First-principles data

1. L12 Ag3In, (111) surface, 4.8 Å film: PET-OMat-S (machine-learned potential) surface energy γ 0.57 J/m²
2. AlBN2 [Cm], (010) surface, 5.4 Å film: PBEsol surface energy γ 1.64 J/m²
3. Cr2F3Cl3 [R3], sheet, 1 layer: rev-vdW-DF2 (remark: doubtful) electron affinity 4.99 eV
4. Y3AlF12 [Im-3m]: PBE volume 18.9 A^3/atom
5. B3Al2As5 [C2], (100) surface, 12.4 Å film: r2SCAN surface energy γ 1.56 J/m²
6. CdAs, (010) film, about 8 Å thick, with Bi for the outermost As: HSE06 electron affinity 3.60 eV
7. Ga2SeS, sheet: HSE06 electron affinity 3.59 eV
8. hexagonal trilithium phosphide, (10-10) surface, 7.3 Å film: HSE06 computed band gap 0.99 eV
9. niobium monophosphide [I41md], neutral P on the Nb site, 36-atom cell, Nb-rich: revPBE (remark: doubtful: it includes the strain energy of another functional's geometry) E_form 6.17 eV
10. CdSnS3 [R32], Bi incorporated on the Sn sublattice, 1 in 6: PBE (remark: doubtful) DOS near E_F (about ±0.4 eV) 0.171 states/eV per atom
11. MnZnSe2 [P3m1], (11-20) surface, 4.0 Å film: PBEsol net spin moment 1.25 μB/atom
12. Ge7Si [R3], B substituting for Si, 1 in 4: LDA substitution energy E_sub 0.65 eV
13. P2S3 [C2/m]: r2SCAN+D4 volume 20.4 A^3/atom
14. GeSi3 [R3m]: PBEsol volume 20.6 A^3/atom
15. CoNi3GeSi3 [Pm]: PET-OMat-S (machine-learned potential) heat of formation -0.43 eV per atom
16. Si4GeSn3 [Cm], Sb incorporated on the Ge sublattice, 1 in 4: LDA DOS near E_F (about ±0.4 eV) 0.135 states/eV per atom